Simulation summary

Q: What does ωB97X-D3(BJ) give for gaseous CoH(CO)4⁺ (doublet, cation of: tetracarbonylhydridocobalt)?
A: The lowest Hirshfeld spin population on one carbonyl ligand is 0.01 and the highest Hirshfeld spin population on one carbonyl ligand is 0.03.

Q: What does ωB97X-D3(BJ) give for gaseous Mo(cod)(CO)2⁺ (doublet, cation of: dicarbonyl(1,5-cyclooctadiene)molybdenum)?
A: The lowest Hirshfeld spin population on one carbonyl ligand is 0.00 and the highest Hirshfeld spin population on one carbonyl ligand is 0.13.

Task: estimate the ωB97X-D3(BJ) result for gaseous Rh(allyl)(CO)3⁺ (doublet, cation of: (allyl)tricarbonylrhodium).
Answer: lowest Hirshfeld spin population on one carbonyl ligand 0.04 and highest Hirshfeld spin population on one carbonyl ligand 0.10

Task: estimate the ωB97X-D3(BJ) result for gaseous RhBr(CO)2⁺ (doublet, cation of: bromodicarbonylrhodium).
Answer: lowest Hirshfeld spin population on one carbonyl ligand 0.00 and highest Hirshfeld spin population on one carbonyl ligand 0.02